Simulation summary

rev-vdW-DF2 with spin-orbit coupling gives a 3-layer MoS2 slab with the stacking sequence AbA-CaC-AbA (stacking order: bottom → top, anions: uppercase, doping: symmetric dual gate, carrier temperature: 300 K, geometry: fixed, step: top vacuum − bottom vacuum, each extrapolated to midway between the outermost atoms) (remark: the same calculation in r2SCAN+rVV10 missed its lab check) an electrostatic potential difference across the stack at a hole concentration of 3×10¹³ cm⁻² of 0.0 mV, an electrostatic potential difference across the stack at a hole concentration of 1×10¹³ cm⁻² of 0.0 mV, an electrostatic potential difference across the stack at a hole concentration of 0.3×10¹³ cm⁻² of 0.0 mV, a potential step at zero carrier density of 0.0 mV, a potential step ΔV at 0.3×10¹³ cm⁻² electron doping of 0.0 mV and a potential step ΔV at 1×10¹³ cm⁻² electron doping of 0.0 mV.

GGA-PBEsol gives interstitial C in ScSi (Cmcm) (remark: not checked against measurements) an E_f − E_f,min for C sites, Sc-rich limit bounded by zero native defect formation energy of 1.38 eV, an E_f − E_f,min for C sites, Si-rich limit bounded by zero native defect formation energy of 0.00 eV and a formation energy above that of the most favorable C site, for chemical potentials at the middle of their allowed range of 0.00 eV.

r²SCAN-D4//PBE0-D3(BJ) predicts that the gas-phase reaction BH2(NEt2) → BH2(NHEt) + C2H4 (remark: not checked against measurements) has a ΔrH(298 K) of 81.5 kJ/mol.

r²SCAN + Boltzmann transport with a constant relaxation time predicts that BaCu4As2 (R-3m) (r2SCAN-relaxed structure) (remark: this method missed its lab check on Hall coefficients for a constant mean free path) has an ordinary Hall effect (OHE) coefficient in a weak a-axis magnetic field at 295 K (negative for electrons) of -11.4 ×10⁻¹⁰ m³/C, a normal Hall coefficient at 295 K in a weak magnetic field parallel to c (negative for n-type conduction) of 3.27 ×10⁻¹⁰ m³/C and an ordinary RH at 295 K (low-field limit, directional average, negative if electron-like) of -6.48 ×10⁻¹⁰ m³/C.

r²SCAN-D4//ωB97X-D3(BJ) predicts that the gas-phase ion-pair formation e⁻ + ZrCpBr3 → ZrCpBr2⁺ + Br⁻ + e⁻ (remark: not checked against measurements) has a thermodynamic threshold energy at 0 K of 7.59 eV.

DD-PBE0 predicts that O vacancy in amorphous In–Ga–Zn–O with a cation ratio In:Ga:Zn of 4:1:1 (174-atom supercell, sample 7, EF at the CBM, referenced to ½O2) (remark: a learned potential made the glass; not checked against measurements) has a formation energy of the most stable site plus percolation barrier for migration, charge +2 of 3.74 eV.

r²SCAN+rVV10 on rescaled rev-vdW-DF2 geometries gives B in place of one Ta atom 0.8 Å below the Si-terminated TaSi2(10-12) surface (B relaxes off the site) (remark: the same calculation in rev-vdW-DF2 missed its lab check on pure metals; a host atom moved far off its site; metastable, as the impurity lies lower away from the site) an energy change on replacing one tantalum atom with boron drawn from gaseous BH3 less 3/2 H2, the removed atom going to solid tantalum of 2.41 eV.

optB88-vdW//rev-vdW-DF2 gives the reaction TiNBr* → TiN* + Br* on N/Ti-terminated TiN(100) (remark: the same calculation in rev-vdW-DF2 missed its lab check) a forward barrier Ea,fwd, referenced to the adsorbed reactant of 1.03 eV.

RPBE-D3//r²SCAN+rVV10 predicts that trisilylamine adsorbed on bare anatase TiO2(101) (coverage 0.86 per nm², intact) (remark: not checked against measurements; at best metastable, as a reacted form is lower in r2SCAN+rVV10) has an Ead (negative values indicate attraction to the surface) of -0.88 eV.

scalar-relativistic CCSD(T) gives an isolated pair of neutral Cd and Au atoms (lowest electronic state found, classical scattering by the repulsive part of the potential, by centre-of-mass energy) (remark: not checked against measurements) a momentum-transport cross section for collisions at 100 eV of 5.75 Å² and a momentum-transport cross section for collisions at 300 eV of 3.75 Å².

HSE06-D3(BJ)//r²SCAN+rVV10 predicts that the etch step (*N)3SiF + HCl(g) → (*N)2SiClF + *NH (HCl breaking the Si-N back bond) on amorphous Si3N4 surface with 4.3 F/nm² and 4.3 NH/nm² (Si site with initial bond lengths Si-F 1.58 Å and Si-N 1.73, 1.77, 1.80 Å, breaking the 1.77 Å bond, 1.16 nm² cell) (remark: one patch of a glass that a learned potential made; one site of one small amorphous model; the surface is metastable, as it has a lower form) has a calculated Eg of the thin slab before reaction, surface states included of 4.96 eV, a slab valence band maximum (VBM) including surface states, relative to vacuum, before reaction of -6.93 eV and an energy of the lowest unoccupied state of the initial slab, referenced to vacuum of -1.96 eV.

transition-state theory on rev-vdW-DF2//r²SCAN+rVV10 gives the reaction Ge2H6(g) → GeH3* + GeH3* (dissociative adsorption) at two neighbouring rebonded atoms at a step's foot (bare Ge and bare Ge) on otherwise H-passivated Si(001)-2×1 surface with rebonded SB steps (cell cross-section 4.73 nm² parallel to the surface) (remark: r2SCAN+rVV10 missed its lab check on barriers) a base-10 logarithm of the per-site rate (s⁻¹, per free site) of barrier crossing from the gas at 1 Torr and 400 °C of 2.1, a base-10 logarithm of the per-site rate (s⁻¹, per free site) of barrier crossing from the gas at 1 Torr and 600 °C of 2.1, a base-10 logarithm of the per-site rate (s⁻¹, per free site) of barrier crossing from the gas at 1 Torr and 800 °C of 2.0, a base-10 logarithm of the per-site rate (s⁻¹, per free site) of barrier crossing from the gas at 1 Torr and 1000 °C of 2.1, a base-10 logarithm of the rate constant (s⁻¹) at 400 °C, with the adsorbed state as the initial state of 8.3 and a base-10 logarithm of the rate constant (s⁻¹) at 600 °C, with the adsorbed state as the initial state of 9.2.

ωB97M-V//ωB97X-D3(BJ) gives the gas-phase dissociative ionization e⁻ + SnMe3(CH2Ph) → SnMe2(CH2Ph) + CH3⁺ + 2 e⁻ (remark: not checked against measurements) a thermodynamic threshold energy at 0 K of 12.69 eV.

r²SCAN ΔSCF on r²SCAN+rVV10 geometries predicts that an N atom (in C8H19MoN2O; bonded to C and Mo; accepting an H bond from O) of the adsorbed product of the step O-Mo(NtBu)2(NMe2)* + H2O → O-Mo(NtBu)2(OH)* + HNMe2 (earlier: Mo(NtBu)2(NMe2)2 binds at O-H and loses NMe2 as HNMe2) on α-cristobalite SiO2(101) with 4.9 single silanols per nm² (coverage 0.61 per nm²) (remark: not checked against measurements; the product may have lower forms) has a core-level N 1s binding-energy shift (relative to N bonded to C and Mo in gaseous Mo(NtBu)2(NMe2)2) of 0.86 eV, an initial-state part of the N 1s shift (relative to N bonded to C and Mo in gaseous Mo(NtBu)2(NMe2)2) of 1.22 eV and a final-state (screening) part of the N 1s shift (relative to N bonded to C and Mo in gaseous Mo(NtBu)2(NMe2)2) of -0.36 eV.

harmonic transition-state theory on optB88-vdW//rev-vdW-DF2 predicts that the reaction NH2N* → NH2* + N* on Ru(10-15) (remark: the same calculation in rev-vdW-DF2 missed its lab check on barriers) has a log10(kf/s⁻¹) at 200 °C of 11.2, a log10(kf/s⁻¹) at 300 °C of 11.5, a log10(kf/s⁻¹) at 400 °C of 11.8 and a log10 of the reverse reaction rate per site in s⁻¹ at unit coverages and 300 °C of -7.4.

scalar-relativistic PBE0 predicts that a free pair of neutral ruthenium and gold atoms (lowest-energy state found, with respect to the isolated atoms) (remark: not checked against measurements) has an interatomic potential at 0.4 Å of 7852.8 eV, an interatomic potential at 0.45 Å of 5457.0 eV, an interatomic potential at 0.5 Å of 3887.8 eV, an interatomic potential at 0.6 Å of 2127.7 eV, an interatomic potential at 0.7 Å of 1228.1 eV and an interatomic potential at 0.8 Å of 718.6 eV.

transition-state theory on r²SCAN+rVV10 predicts that Mo(CO)6 adsorbed on native oxide of molybdenum, modeled as amorphous MoO3 with 4.1 OH per nm² (cell footprint 1.46 nm²) (remark: not checked against measurements; one patch of a glass that a learned potential made) has an activation energy for molecular desorption from the Arrhenius equation at 250 °C of 0.61 eV, a log10 A (s⁻¹), molecular desorption, 250 °C of 16.9, a log10 of the molecular desorption rate constant in s⁻¹ at 150 °C of 9.7, a log10 of the molecular desorption rate constant in s⁻¹ at 250 °C of 11.1, a log10 of the molecular desorption rate constant in s⁻¹ at 350 °C of 12.0 and a log10 of the molecular desorption rate constant in s⁻¹ at 450 °C of 12.7.

r²SCAN predicts that MgO (Fm-3m) (under uniaxial tension along [100], all other stress components relaxed) (remark: this method missed its lab check; in r2SCAN an instability sets in before the peak) has a theoretical tensile strength, taken at the first true-stress peak of 17.1 GPa and a σ_ideal/E of 0.062.

LAK on r²SCAN geometries predicts that an O atom (bonded to 1 In and 3 Zn at 1.90 to 2.23 Å) in amorphous In-Ga-Zn oxide (In:Ga:Zn = 1:2:1) (defect-free, quenched sample 1) (remark: such values missed their lab check; a learned potential made the glass) has a ¹⁷O quadrupole coupling constant (C_Q) of 1.12 MHz.

r²SCAN+rVV10//rev-vdW-DF2 predicts that TiBr4 adsorbed on Si-terminated TiSi2(111) (Strukturbericht C54) (remark: the same calculation in rev-vdW-DF2 missed its lab check on binding energies; some starts fell apart, so it may be short-lived) has a ΔG_ads (harmonic approximation, 200 °C, 10 Pa) of 0.34 eV, a ΔG_ads (harmonic approximation, 300 °C, 10 Pa) of 0.60 eV and a ΔG_ads (harmonic approximation, 400 °C, 10 Pa) of 0.86 eV.

HSE06 on r²SCAN+rVV10 geometries gives antipolar orthorhombic (Pbca) Hf0.5Zr0.5O2 with Sc on 12.5% of the cation sites and compensating vacancies on 3.12% of the O sites (stress-free, one quasi-random Hf14Zr14Sc4O62 cell) (remark: not checked against measurements) a calculated Eg (counting any defect levels) of 5.26 eV.

r²SCAN+rVV10 predicts that a single Mo adatom on suspended graphene containing a H-passivated divacancy, one H on each of its 4 edge atoms (at the relaxed adatom position) (remark: this method missed its lab check) has an out-of-plane distance from the centre plane of the sheet of 2.56 Å.

ωB97M-V//ωB97X-D3(BJ) predicts that dissociative electron ionisation of an isolated TaClBr4 molecule giving neutral TaClBr3, Br⁺ and 2 outgoing electrons (remark: not checked against measurements; far from the other functionals) has a thermodynamic threshold energy at 0 K of 14.36 eV.

transition-state theory on rev-vdW-DF2//r²SCAN+rVV10 gives the reaction Mo(CO)6 → Mo(CO)5* + CO* at a full inhibitor layer of butyltrihydroxysilane (bound by Si(nBu)(OH)3 → SiC4H11O3* + ½ H2; 5.4 per nm²) on clean tungsten (110) surface (in-plane cell area 1.48 nm², pressure of the gas 10 Pa) (remark: not checked against measurements; a structure isn't fully relaxed; from a constrained structure, not a true saddle; the inhibitors move aside, over an unknown barrier; with estimated vibrations) a log10 of the first-order rate constant for reaction of the adsorbed species, in s⁻¹, at 250 °C of -69.9.